Compound	Space group	Case	Functional	Result
LiGaSeS	I212121	-	DFT-HSE06	theoretical Eg^dir 3.660 eV
GeSi2	P-3m1	-	AK13	theoretical Eg^dir 1.932 eV
In4GaP2Sb3	R3m	-	B3PW91	theoretical Eg^dir 0.220 eV
MgCd2SeSTe	Cm	+3% biaxial strain in the (001) plane	DFT-HSE06	theoretical Eg^dir 1.940 eV; strain-induced change in total energy 9.251 meV/atom; ⟨σ∥⟩ (tension positive) 1.698 GPa